DFT results

With DFT-PBEsol, we obtain for La3Te4 in I-43d (r2SCAN structure) (remark: without dispersion, so weakly bound layers or chains may lie too far apart) an areal ballistic conductance for transport normal to the (001) plane of 0.243 ×10¹⁵ S/m², an areal ballistic conductance for transport normal to the (110) plane of 0.251 ×10¹⁵ S/m² and an areal ballistic conductance for transport normal to the (111) plane of 0.262 ×10¹⁵ S/m².

Calculations on AuTlSb in Pna2$_{1}$, #33 (r2SCAN-optimized geometry with lattice parameters c < a < b) with r2SCAN+SOC (remark: without dispersion, so weakly bound layers or chains may lie too far apart) yield an areal ballistic conductance for transport normal to the (111) plane of 0.0986 ×10¹⁵ S/m².

With DFT-PBEsol, we obtain for B2 LuMg in Pm$\bar{3}$m, #221 (r2SCAN-optimized geometry) an areal ballistic conductance for transport normal to the (001) plane of 0.691 ×10¹⁵ S/m², an areal ballistic conductance for transport normal to the (110) plane of 0.733 ×10¹⁵ S/m² and an areal ballistic conductance for transport normal to the (111) plane of 0.696 ×10¹⁵ S/m².

Calculations on TaRhP in Pnma, #62 (r²SCAN geometry, b < a < c setting) with r2SCAN+SOC yield an areal ballistic conductance for transport normal to the (001) plane of 0.460 ×10¹⁵ S/m², an areal ballistic conductance for transport normal to the (100) plane of 0.437 ×10¹⁵ S/m², an areal ballistic conductance for transport normal to the (010) plane of 0.444 ×10¹⁵ S/m², an areal ballistic conductance for transport normal to the (110) plane of 0.437 ×10¹⁵ S/m², an areal ballistic conductance for transport normal to the (101) plane of 0.443 ×10¹⁵ S/m² and an areal ballistic conductance for transport normal to the (011) plane of 0.454 ×10¹⁵ S/m².

Calculations on LaNiSb in P6$_{3}$/mmc, #194 (r2SCAN-optimized geometry) with LAK yield an areal ballistic conductance for transport normal to the (0001) plane of 0.109 ×10¹⁵ S/m², an areal ballistic conductance for transport normal to the (10$\bar{1}$0) plane of 0.215 ×10¹⁵ S/m², an areal ballistic conductance for transport normal to the (11$\bar{2}$0) plane of 0.212 ×10¹⁵ S/m² and an areal ballistic conductance for transport normal to the (10$\bar{1}$1) plane of 0.206 ×10¹⁵ S/m².

With hybrid DFT (HSE06), we obtain for B13C2 in R-3m (r2SCAN structure) an areal ballistic conductance for transport normal to the (0001) plane of 0.493 ×10¹⁵ S/m², an areal ballistic conductance for transport normal to the (10$\bar{1}$0) plane of 0.341 ×10¹⁵ S/m², an areal ballistic conductance for transport normal to the (11$\bar{2}$0) plane of 0.339 ×10¹⁵ S/m² and an areal ballistic conductance for transport normal to the (10$\bar{1}$1) plane of 0.360 ×10¹⁵ S/m².

Calculations on Pd$_{5}$HgSe in P4/mmm, #123 (r2SCAN-optimized geometry) with LAK yield an areal ballistic conductance for transport normal to the (001) plane of 0.264 ×10¹⁵ S/m², an areal ballistic conductance for transport normal to the (100) plane of 0.293 ×10¹⁵ S/m², an areal ballistic conductance for transport normal to the (110) plane of 0.303 ×10¹⁵ S/m², an areal ballistic conductance for transport normal to the (101) plane of 0.304 ×10¹⁵ S/m² and an areal ballistic conductance for transport normal to the (111) plane of 0.303 ×10¹⁵ S/m².

With hybrid DFT (HSE06), we obtain for Sc5Ge3 in P63/mcm (r2SCAN structure) an areal ballistic conductance for transport normal to the (0001) plane of 0.235 ×10¹⁵ S/m², an areal ballistic conductance for transport normal to the (10$\bar{1}$0) plane of 0.188 ×10¹⁵ S/m², an areal ballistic conductance for transport normal to the (11$\bar{2}$0) plane of 0.187 ×10¹⁵ S/m² and an areal ballistic conductance for transport normal to the (10$\bar{1}$1) plane of 0.226 ×10¹⁵ S/m².

Calculations on Lu2Ni3Si5 in Ibam (r2SCAN structure, axes c < a < b) with r2SCAN+SOC yield an areal ballistic conductance for transport normal to the (001) plane of 0.361 ×10¹⁵ S/m², an areal ballistic conductance for transport normal to the (100) plane of 0.259 ×10¹⁵ S/m², an areal ballistic conductance for transport normal to the (010) plane of 0.329 ×10¹⁵ S/m², an areal ballistic conductance for transport normal to the (110) plane of 0.294 ×10¹⁵ S/m², an areal ballistic conductance for transport normal to the (101) plane of 0.335 ×10¹⁵ S/m² and an areal ballistic conductance for transport normal to the (011) plane of 0.359 ×10¹⁵ S/m².

With r2SCAN+SOC, we obtain for TlTe in I4/mcm (r2SCAN structure) (remark: without dispersion, so weakly bound layers or chains may lie too far apart) an areal ballistic conductance for transport normal to the (001) plane of 0.201 ×10¹⁵ S/m², an areal ballistic conductance for transport normal to the (100) plane of 0.0675 ×10¹⁵ S/m², an areal ballistic conductance for transport normal to the (110) plane of 0.0651 ×10¹⁵ S/m², an areal ballistic conductance for transport normal to the (101) plane of 0.185 ×10¹⁵ S/m² and an areal ballistic conductance for transport normal to the (111) plane of 0.174 ×10¹⁵ S/m².

Calculations on TiNi$_{2}$Cu in Pmmn, #59 (after r2SCAN structural relaxation, unit cell with a < c < b) with DFT (r2SCAN) yield an areal ballistic conductance for transport normal to the (001) plane of 0.439 ×10¹⁵ S/m², an areal ballistic conductance for transport normal to the (100) plane of 0.780 ×10¹⁵ S/m², an areal ballistic conductance for transport normal to the (010) plane of 0.739 ×10¹⁵ S/m², an areal ballistic conductance for transport normal to the (110) plane of 0.712 ×10¹⁵ S/m², an areal ballistic conductance for transport normal to the (101) plane of 0.630 ×10¹⁵ S/m² and an areal ballistic conductance for transport normal to the (011) plane of 0.559 ×10¹⁵ S/m².

Calculations on La3Ni3Zn in Cmcm (r2SCAN structure, axes a < b < c) with hybrid DFT (HSE06) yield an areal ballistic conductance for transport normal to the (001) plane of 0.335 ×10¹⁵ S/m², an areal ballistic conductance for transport normal to the (100) plane of 0.452 ×10¹⁵ S/m², an areal ballistic conductance for transport normal to the (010) plane of 0.281 ×10¹⁵ S/m², an areal ballistic conductance for transport normal to the (110) plane of 0.433 ×10¹⁵ S/m², an areal ballistic conductance for transport normal to the (101) plane of 0.447 ×10¹⁵ S/m² and an areal ballistic conductance for transport normal to the (011) plane of 0.322 ×10¹⁵ S/m².